Q: What does r2SCAN + Boltzmann transport with a constant mean free path give for Zr5Sb3P (P63/mcm) (r2SCAN structure) (remark: not checked against measurements)?
A: The orbital MR (B ⊥ I, Bλ = 100 T nm, three-axis average) is 3.7 %, the orbital MR (B ⊥ I, Bλ = 1000 T nm, three-axis average) is 87 %, the longitudinal orbital MR (three-axis average, field × mean free path = 100 T nm) is 2.3 % and the longitudinal orbital MR (three-axis average, field × mean free path = 1000 T nm) is 35 %.

Q: What does HSE06 + Boltzmann transport with a constant mean free path give for Cu2As (P4/nmm) (r2SCAN structure) (remark: not checked against measurements)?
A: The orbital MR (B ⊥ I, Bλ = 100 T nm, three-axis average) is 1.1 %, the orbital MR (B ⊥ I, Bλ = 1000 T nm, three-axis average) is 31 %, the longitudinal orbital MR (three-axis average, field × mean free path = 100 T nm) is 0.46 % and the longitudinal orbital MR (three-axis average, field × mean free path = 1000 T nm) is 13 %.

Q: What does LAK + Boltzmann transport with a constant mean free path give for Ba1 Ge1 Zn1 (P63/mmc) (r²SCAN geometry) (remark: not checked against measurements)?
A: The orbital MR (B ⊥ I, Bλ = 100 T nm, three-axis average) is 1.5 %, the orbital MR (B ⊥ I, Bλ = 1000 T nm, three-axis average) is 80 %, the longitudinal orbital MR (three-axis average, field × mean free path = 100 T nm) is 0.12 % and the longitudinal orbital MR (three-axis average, field × mean free path = 1000 T nm) is 3.6 %.

Task: estimate the LAK + Boltzmann transport with a constant mean free path result for Pd1 Sc1 Si1 (Pnma) (after r2SCAN structural relaxation, unit cell with b < a < c) (remark: not checked against measurements).
Answer: orbital MR (B ⊥ I, Bλ = 100 T nm, three-axis average) 1.7 %, orbital MR (B ⊥ I, Bλ = 1000 T nm, three-axis average) 48 %, longitudinal orbital MR (three-axis average, field × mean free path = 100 T nm) 0.89 % and longitudinal orbital MR (three-axis average, field × mean free path = 1000 T nm) 22 %

Task: estimate the r2SCAN + Boltzmann transport with a constant mean free path result for CsCl-type LuRh (r²SCAN geometry) (remark: not checked against measurements).
Answer: orbital MR (B ⊥ I, Bλ = 100 T nm, three-axis average) 3.7 %, orbital MR (B ⊥ I, Bλ = 1000 T nm, three-axis average) 67 %, longitudinal orbital MR (three-axis average, field × mean free path = 100 T nm) 0.31 % and longitudinal orbital MR (three-axis average, field × mean free path = 1000 T nm) 3.7 %

Q: What does HSE06 + Boltzmann transport with a constant mean free path give for full-Heusler Ni2HfSn (Fm-3m) (r²SCAN geometry) (remark: not checked against measurements)?
A: The orbital MR (B ⊥ I, Bλ = 100 T nm, three-axis average) is 0.71 %, the orbital MR (B ⊥ I, Bλ = 1000 T nm, three-axis average) is 44 %, the longitudinal orbital MR (three-axis average, field × mean free path = 100 T nm) is 0.15 % and the longitudinal orbital MR (three-axis average, field × mean free path = 1000 T nm) is 2.1 %.

Task: estimate the HSE06 + Boltzmann transport with a constant mean free path result for half-Heusler MgPdSb (F-43m) (r²SCAN geometry) (remark: not checked against measurements).
Answer: orbital MR (B ⊥ I, Bλ = 100 T nm, three-axis average) 0.70 %, orbital MR (B ⊥ I, Bλ = 1000 T nm, three-axis average) 20 %, longitudinal orbital MR (three-axis average, field × mean free path = 100 T nm) 0.81 % and longitudinal orbital MR (three-axis average, field × mean free path = 1000 T nm) 19 %

Task: estimate the HSE06 + Boltzmann transport with a constant mean free path result for Cu1 Pb1 Y1 (P63mc) (r²SCAN geometry) (remark: not checked against measurements).
Answer: orbital MR (B ⊥ I, Bλ = 100 T nm, three-axis average) 1.2 %, orbital MR (B ⊥ I, Bλ = 1000 T nm, three-axis average) 82 %, longitudinal orbital MR (three-axis average, field × mean free path = 100 T nm) 0.21 % and longitudinal orbital MR (three-axis average, field × mean free path = 1000 T nm) 6.8 %